{"formula": "Ni3Pt5GeSi7", "sg": "Pm", "xc": "GGA-PBEsol", "remark": "doubtful: it includes the strain energy of another functional's geometry", "E_mix (ref. Ni8GeSi7 and Pt8GeSi7, both Pm) [meV/atom]": 1.411}